1. Pb2CoZnO4 (P4/mmm): GGA-PBEsol theoretical density 8.515 g/cm^3, average nearest-neighbor distance 2.032 Å, lattice parameter along the a axis 3.852 Å, length of lattice vector c 7.923 Å, average Zn-site bond length (2 nearest neighbors) 1.786 Å
2. ZrTi2VS8 (No. 10): GGA-PBEsol theoretical density 3.716 g/cm^3, average nearest-neighbor distance 2.379 Å, lattice parameter along the a axis 5.352 Å, length of lattice vector b 3.368 Å, length of lattice vector c 12.25 Å, conventional unit cell angle β 90.35 deg
3. NiCu3 (No. 65): GGA-PBEsol theoretical density 9.333 g/cm^3, average nearest-neighbor distance 2.498 Å, lattice parameter along the a axis 5.028 Å, length of lattice vector b 7.017 Å, length of lattice vector c 2.515 Å, average Ni-site bond length (12 nearest neighbors) 2.503 Å
4. ZrSnS4 (No. 164): rev-vdW-DF2 theoretical density 4.128 g/cm^3, average nearest-neighbor distance 2.579 Å, lattice parameter along the a axis 3.669 Å, length of lattice vector c 11.67 Å, average Zr-site bond length (6 nearest neighbors) 2.569 Å